Computed values

| Compound | Symmetry | System | Functional | Remark | Result |
|---|---|---|---|---|---|
| amorphous SiO2 surface with a coverage of 4.1 OH/nm² | - | etch step (*O)2SiF2 + CF4(g) → (*O)SiF3 + *OCF3 (CF4 breaking the Si-O back bond; once the site has reacted with 1 HF), at the Si atom initially bonded to two F (1.57, 1.58 Å) and two O (1.60, 1.61 Å), 1.61 Å bond cleaved, 1.45 nm² surface cell | transition-state theory on HSE06-D3(BJ)//r2SCAN+rVV10 with a ωB97M-V cluster correction | r2SCAN+rVV10 missed its lab check on barriers; one patch of a glass that a learned potential made; one site of one small amorphous model; the surface is metastable, as it has a lower form | log10 of the forward rate per vacant site (s⁻¹) from the gas at a reactant partial pressure of 1 Torr and 25 °C -47.6; log10 of the forward rate per vacant site (s⁻¹) from the gas at a reactant partial pressure of 1 Torr and 250 °C -26.4; log10 of the forward rate per vacant site (s⁻¹) from the gas at a reactant partial pressure of 1 Torr and 600 °C -15.0; log10 k (k in s⁻¹, reaction from the adsorbed state, 25 °C) -40.0; log10 k (k in s⁻¹, reaction from the adsorbed state, 250 °C) -17.8 |
| a free-standing (010) film of 2 cation layers cut from antipolar orthorhombic (Pbca) ZrO2 | - | indexed on a 10.1 × 5.3 × 5.1 Å cell, bare | r2SCAN+rVV10 | not checked against measurements; the film left that phase as it relaxed, and what it became depends on the search | effective coordination number in cation layer 1 from the surface, averaged over both faces 5.2 |
| monoclinic HfO2 | - | Ni-on-Hf substitution, net spin moment: 2 μB for charge +2, 1 μB for charge +1 | DD-r2SCAN | the same atoms are lower as another defect | offset ΔQ of the potential energy curve minima for charge states +2 and +1 3.14 amu^½ Å; maximum atomic displacement between charge states +2 and +1 0.13 Å |
| hexagonal La2O3 | P-3m1, no. 164 | pair made of a Si-on-La substitution and a vacant O site, ground-state structure at each charge state q | HSE06 | the supercell may bias an open shell's anisotropy; its two charges lie on unlike sites or axes; not checked against measurements | defect level E(+2/+1) − Ev, hydrostatic strain with ΔV/V₀ = -1.5% 4.027 eV; defect level E(+2/+1) − Ev, hydrostatic strain with ΔV/V₀ = +1.5% 4.037 eV; CTL (+2/+1) referenced to the valence band edge, -2% in-plane biaxial strain on (001) 3.968 eV; CTL (+2/+1) referenced to the valence band edge, +2% in-plane biaxial strain on (001) 3.956 eV; (+2/+1) charge transition level above the VBM at -1% strain under uniaxial stress along [100], most favorable defect orientation 4.010 eV; (+2/+1) charge transition level above the VBM at +1% strain under uniaxial stress along [100], most favorable defect orientation 4.064 eV |
| the gas-phase dissociative ionization e⁻ + Fe(CO)(NO)2 → Fe(NO)2 + CO⁺ + 2 e⁻ | - | - | B2GP-PLYP-D3(BJ)//ωB97X-D3(BJ) | not checked against measurements | thermochemical reaction threshold ΔE(0 K) 14.89 eV |
| Si at the Σ3 (110) twist grain boundary in bcc Mo | - | substituting for Mo, 1.19 solute atoms per nm² | r2SCAN | - | min. Si-Mo interatomic distance, d_min 2.67 Å; q_Bader(Si solute) -0.57 e; solute-induced expansion normal to the boundary (relative to the clean boundary) -0.03 Å |
| oxygen adatom on oxygen-precovered ruthenium (10-15) (8.9 × 10¹⁴ preadsorbed atoms/cm²) | - | in-plane cell area 1.35 nm² | optB88-vdW//rev-vdW-DF2 | the same calculation in rev-vdW-DF2 missed its lab check on clean surfaces; the layer rearranges into a higher form than its reference, and a lower one may exist; the search may have missed a lower arrangement of the layer | ΔEf [H2O(g)/H2(g) reference] 0.54 eV; adsorption energy relative to that on the clean surface (positive = destabilized) 1.37 eV |
| amorphous Si4O5N2 | - | reaction Si-N + HF → Si-F + H-N of one molecule with one Si-N bond, at one 1.84 Å bond picked for a low product, with the attacked Si bonded to 3 O and 1 N, and the leaving N to 3 Si at angles of 110° and 142° to the bond | r2SCAN+rVV10 | this method missed its lab check on reaction energies; a learned potential made the glass | reaction energy relative to the gas-phase molecule and the pristine glass (negative = exothermic) -2.89 eV |
| RhTi2 | I4/mmm, no. 139 | - | PBEsol | not checked against measurements | squared Drude plasma frequency (ħω_p)² along a 18.9 eV²; cc component of the squared intraband plasma frequency, (ħω_p,cc)² 11.3 eV² |
| the reaction SiIN(C(CH3)(NCH3))(CH3)* → Me-amd* + SiI* on Ru/Si-terminated CsCl-type RuSi(110) | - | Me-amd: N,N'-dimethylacetamidinate | harmonic transition-state theory on r2SCAN+rVV10//rev-vdW-DF2 | the same calculation in rev-vdW-DF2 missed its lab check on barriers; the saddle has no imaginary mode on a rigid slab | log10 of the rate constant of the forward reaction in s⁻¹ at 200 °C 7.5; log10 of the rate constant of the forward reaction in s⁻¹ at 300 °C 8.3; log10 of the rate constant of the forward reaction in s⁻¹ at 400 °C 8.9; log₁₀(k_−1/s⁻¹), reverse step, per site with θ = 1 for each reacting adsorbate, T = 300 °C 10.1 |
| InGaZnO4 quenched into the amorphous state at 270 K ps⁻¹ | - | 96 O atoms, defect-free quenched configuration #5 | r2SCAN | not checked against measurements; a learned potential made the glass | mean initial-state ΔEB(O 1s) of the 14 atoms bonded to 1 In, 1 Ga and 1 Zn (vs. mean of all O) -0.13 eV; mean initial-state ΔEB(O 1s) of the 6 atoms bonded to 1 In, 1 Ga and 2 Zn (vs. mean of all O) 0.37 eV; mean initial-state ΔEB(O 1s) for the 3 sites with 1 In + 3 Zn coordination (zero at the mean of all O sites) -0.07 eV |
| near-interface regular oxygen atom, a-HfO2 on a-InGaZn4O7 | - | 1.8 Å into the amorphous HfO2 from interface 1, total charge +1, reaction: O-H → H on another O, sought towards the channel's middle | r2SCAN | one path at one site in one model; only H's modes are counted, with one too many at the saddle; not checked against measurements | ZPE correction to the forward barrier (H) -0.036 eV; zero-point correction to the forward migration or reaction barrier for ²H -0.026 eV; ZPVE correction to the reverse reaction barrier with H -0.029 eV; ZPE correction to the reverse activation energy (D) -0.021 eV; reaction-energy shift from zero-point motion for ¹H -0.007 eV; reaction-energy shift from zero-point motion for ²H -0.005 eV |
| the Si adatom on Si-terminated fluorite NiSi2(111) | - | ideal cut, lowest-energy termination | r2SCAN | not checked against measurements; which defect holds an off-stoichiometry is unsure; this ideal face wouldn't be stable in equilibrium | effective formation energy (stoichiometric bulk reference, 300 °C) -0.43 eV |
| Si(100)-2×1 surface saturated with H–Si–Si–OH dimers, all oriented the same way within a row | - | Si atom (in C3H9Si; bonded to 3 C, and to O of the surface) of the adsorbed product of the step O-H* + SiMe3(NMe2) → O-SiMe3* + HNMe2, adsorbate coverage of 0.85 per nm² | r2SCAN on r2SCAN+rVV10 geometries | the product may have lower forms | Bader charge on Si in the ground state 2.91 e; Bader charge of Si with the core hole (hole charge included) 2.24 e; increase in the adsorbate's Bader electron population with the core hole (an overestimate of the charge transfer) 0.22 |
| beta-N4Si3 | - | Fe interstitial, defects with charge +1 and 3 unpaired electrons, no phonon scattering by free carriers, mean over crystal directions | HSE06 (partly with r2SCAN force constants) + T-matrix and Boltzmann transport | the same calculation in r2SCAN missed its lab check on dopants that give free carriers; the defect's scattering is probably a little low; leaves out scattering by the defect's spin or reorientation; this method makes the pure crystal's conductivity far too high | lattice thermal conductivity (LTC) with 1 × 10^17 defects/cm^3 at T = 300 K 204 W/m-K; lattice thermal conductivity at 300 K for a defect concentration of 1 × 10¹⁸ cm⁻³ 201 W/m-K; lattice thermal conductivity (LTC) with 1 × 10^19 defects/cm^3 at T = 300 K 186 W/m-K; κ_latt(300 K) at a defect concentration of 1×10²⁰ cm⁻³ 144 W/m-K; κph (T = 300 K, n_def = 1 × 10²¹ cm⁻³) 65.3 W/m-K |
| gas-phase dissociative ionization e⁻ + SnMe3(dmp) → SnMe2(dmp) + CH3⁺ + 2 e⁻ | - | dmp: 3-dimethylaminopropyl | ωB97M-V//ωB97X-D3(BJ) | not checked against measurements | thermochemical reaction threshold ΔE(0 K) 12.68 eV |